Calculated properties

Experiment gives Y2O3 (cubic, Ia-3) a density of 5 g/cm³ and a cohesive energy of 7.27 eV per atom (atomization enthalpy at 298 K, thermochemical cycle).
Task: estimate the r2SCAN result for Gd2S3-type Y2O3.
Answer: D_calc 5.86 g/cm^3, decomposition energy ΔEd (compound minus competing phases) 101 meV atom⁻¹ and E_coh 7.12 eV/atom

Task: estimate the HSE06 result for MgCN2 in R-3m (carriers: electrons) (remark: or more).
Answer: minimum vertical separation between the two lowest conduction bands near the CBM (HSE06) 3 eV

Q: What does r2SCAN give for Ti4SrO9 in No. 85?
A: The r2SCAN Boltzmann-transport lattice thermal conductivity κl along the best-conducting direction at 300 K is 7.91 W/(m K).

Task: estimate the r2SCAN result for Au3Ta in No. 123.
Answer: ρ × λ 9.1 10⁻¹⁶ Ω m², ρλ along the best axis 7.7 10⁻¹⁶ Ω m², ρλ along the worst axis 14.0 10⁻¹⁶ Ω m² and signed spin polarisation of the current (majority +, minority −) 0.00 %